1. a-Si3N4 with F and NH (rearranged structure), one impact of a neutral 50 eV Ar atom, impact at θi = 30°, aimed 1.59 Å off H lying 1.0 Å below the top and 1.66 Å off N lying 1.8 Å below the top, slab held at 0 K, at the moment of strongest force on the projectile: r2SCAN+rVV10 on r2SCAN geometries (remark: not checked against measurements; one trajectory, not a mean; a learned potential made the glass) potential energy (relative to the slab at rest and the projectile far away) 21.72 eV
2. Si(100)-(2×1), with one Cl on each dimer atom, one impact of a neutral 25 eV Cl atom, incident along the normal, on a line that passes 1.91 Å from Si 1.2 Å below the top and 0.14 Å from Si 2.5 Å below the top, slab at 0 K, at the moment of the greatest force on the projectile: r2SCAN+rVV10 on r2SCAN geometries (remark: not checked against measurements; one trajectory, not a mean) potential energy (relative to the slab at rest and the projectile far away) 10.91 eV
3. α-quartz SiO2(0001) with 9.7 geminal silanols per nm², after 9.7 exchanges per nm² of OH for Cl, one impact of a neutral 50 eV Ar atom, incident along the normal, on a line that passes 1.93 Å from Cl 0.7 Å above the top and 0.54 Å from O 1.4 Å below the top, slab at 0 K, at the moment of the greatest force on the projectile: r²SCAN (remark: not checked against measurements; one trajectory, not a mean) potential energy (relative to the slab at rest and the projectile far away) 20.18 eV